Task: estimate the r²SCAN result for Hf₂Pt₃Cu₃ [Pmmm, #47] (external pressure of 3 GPa).
Answer: longest distance from Pt to its first shell of neighbours 2.806 Å and change in volume -1.492 %

Q: What does r²SCAN give for Nb₂PtPd₃ [Pmm2, #25] ((100) plane strained biaxially by -0.75%)?
A: The longest distance from Pt to its first shell of neighbours is 2.846 Å and the strain normal to the (100) plane is 0.753 %.

Task: estimate the GGA-PBEsol result for VPtGa [Cmcm, #63].
Answer: longest distance from Pt to its first shell of neighbours 2.837 Å

Q: What does r²SCAN give for PtIrGeSi [Pm, #6] ((010) plane strained biaxially by +0.75%)?
A: The longest distance from Pt to its first shell of neighbours is 3.052 Å and the strain normal to the (010) plane is -0.713 %.

Q: What does r2SCAN+rVV10 give for PtTaF₆ [C2/m, #12] ((100) plane strained biaxially by -1.2%)?
A: The longest distance from Pt to its first shell of neighbours is 2.164 Å.

Q: What does r²SCAN give for La2Pd4Pt2Al [C2/m] (+2.4% uniaxial strain along [001])?
A: The longest distance from Pt to its first shell of neighbours is 2.511 Å and the mean transverse strain is -0.760 %.

Q: What does r²SCAN give for PtAg3Cu4 [Pmm2] (-0.75% biaxial strain in the (010) plane)?
A: The longest distance from Pt to its first shell of neighbours is 2.843 Å and the strain normal to the (010) plane is 0.930 %.

Task: estimate the r²SCAN result for Fe₈Pt₆CoPd [P1̄, #2].
Answer: longest distance from Pt to its first shell of neighbours 2.808 Å